According to r2SCAN, orthorhombic NbMoN$_{2}$ [No. 44] (+3% biaxial strain in the (001) plane, other dimensions held) has a N(E) within ~0.2 eV of E$_{F}$ of 0.382 states/eV per atom and an average of the two in-plane principal stresses (tension taken as positive) of 22.82 GPa.
According to WC, cubic SrCaNbTiO$_{6}$ [No. 216] has a N(E) within ~0.2 eV of E$_{F}$ of 0.203 states/eV per atom.